TlTi5S8 [C2/m], under biaxial strain of +2.4% in the (001) plane, other dimensions fixed by GFN1-xTB (tight binding) -> D(E) averaged from about 0.4 eV below to about 0.4 eV above EF 2.335 states/eV per atom, energy relative to the unstrained structure 8.569 meV per atom, mean in-plane stress σ∥ (positive = tensile) 2.649 GPa
spinel zinc indate by DFT (PBE) -> cell volume per atom 13.3 Å3/atom
Ni2PtCuAl2 [P-4m2], at p = 5 GPa by DFT (PBEsol) -> a-axis lattice constant 4.058 Å, c-axis lattice parameter 5.280 Å, density 8.210 g/cm^3, average distance from each atom to its closest neighbor 2.384 Å, minimum distance from Pt to its nearest neighbors 2.449 Å, longest Pt–X distance (X = first-shell neighbor) 2.640 Å
MnSnNP [P3m1] by RPBE -> D(E) averaged from about 0.2 eV below to about 0.2 eV above EF 0.504 states/eV per atom, avg. Fermi velocity vF 3.118 10⁵ m/s, spin polarization near the Fermi level -23.87 %, largest local magnetic moment (spin contribution) 2.303 μ_B
manganous pyrophosphate [P2_1/c] by DFT-LDA (remark: not the ground state) -> direction-averaged hole mass mh (harmonic mean) 1.639 m0, largest local magnetic moment (spin contribution) 4.461 μ_B
Ge2SbVO6 [Amm2] by DFT (PBE) -> density 4.048 g/cm^3, average distance from each atom to its closest neighbor 1.873 Å, a-axis lattice constant 7.384 Å, lattice constant b 5.971 Å, c-axis lattice parameter 7.701 Å, average Ge-site bond length (5 nearest neighbors) 2.306 Å
LaCoAl2 [Cmmm], ε_biax = +3% in the (001) plane by DFT (PBE) -> longest Al–X distance (X = first-shell neighbor) 2.696 Å, strain along the (001) plane normal -4.776 %
Pd3Zn3Al2 [Pmm2] by DFT (PBE) -> density of states at the Fermi energy 0.295 states/eV per atom
KMgFeF6 [Imma] by PBE+U -> a-axis lattice constant 7.233 Å, lattice constant b 7.446 Å, c-axis lattice parameter 10.45 Å
LuIn2Ga [P4/mmm], under uniaxial strain of +1.6% in the [100] direction by DFT (PBEsol) (remark: doubtful) -> energy relative to the unstrained structure 1.057 meV per atom
CuCd4As3 [P-6m2] by SCAN -> D(E) averaged from about 0.2 eV below to about 0.2 eV above EF 0.296 states/eV per atom
Cd2BiAsSe6 [P31m], on the lattice of Cd2BiAsTe6 by DFT (PBE) -> average distance from each atom to its closest neighbor 2.655 Å, mean first-shell distance ⟨R⟩ for the Se site 2.952 Å
IrRhCo2 [R-3m], strained +2.25% in shear between [0001] and [1-100] by DFT (PBEsol) -> D(E) averaged from about 0.2 eV below to about 0.2 eV above EF 1.386 states/eV per atom, avg. Fermi velocity vF 3.569 10⁵ m/s, spin polarization near the Fermi level -17.33 %, largest local magnetic moment (spin contribution) 1.743 μ_B, energy relative to the unstrained structure 2.300 meV per atom, shear stress τ 2.703 GPa
ZrPtSe4 [P2/m], at p = 1.5 GPa by r2SCAN+D3(BJ) -> longest Se–X distance (X = first-shell neighbor) 2.677 Å, volume change -3.974 %
Hg4ZnSe5 [I-4m2] by DFT (PBE) -> cell volume per atom 29.3 Å3/atom
aluminum nitride [P6_3/mmc], initialized in the NiAs-type phase by HSE06@PBE -> calculated energy band gap 6.11 eV [observed: AlN (adamantine, P63mc): band gap 6.2 eV (300 K)]
HfFeSb [Pmc2_1] by DFT (PBE) -> E_form -0.33 eV atom⁻¹
Ti2Pt2S7Se [Cm] by PET-OMat-S (machine-learned potential) -> cell volume per atom 20.0 Å3/atom
SbIn3O6 [R3] by SevenNet-0 (machine-learned potential) (remark: without LO-TO splitting) -> highest Γ-point phonon frequency 547 cm⁻¹
Cu2InGaS4 [I-4], ε_biax = -1.5% in the (001) plane by DFT-LDA -> calculated direct gap Eg,dir 0.213 eV
Pb2CdWO6 [Imm2] by LDA+U (remark: doubtful) -> direction-averaged hole mass mh (harmonic mean) 1.600 m0
KLaSn2O6 [P4/mmm], under uniaxial strain of +2% in the [001] direction by LAK -> effective mass of electrons 0.26 m0
WMo6CrN8 [Pm], under biaxial strain of +2% in the (001) plane, other dimensions fixed by DFT (PBE) -> calculated energy band gap 0.00 eV
Zr10CrSb5 [I422] by DFT (PBE) -> a-axis lattice constant 11.19 Å, c-axis lattice parameter 5.573 Å